Computed values

crystal & space group & functional & remark & result \\
\hline
La2NiO5 & P21 & r2SCAN+U & the magnetic order is undecided & max. atomic moment 1.26 μ_B; μ0M 0.00 T; magnitude of the spin polarisation of the Fermi-level density of states 0.00 %; energy by which FM order is favored over the best competing order -3 meV per magnetic atom \\
Y4MnN5 & No. 12 & r²SCAN & - & max. atomic moment 2.99 μ_B; energy by which FM order is favored over the best competing order -247 meV per magnetic atom \\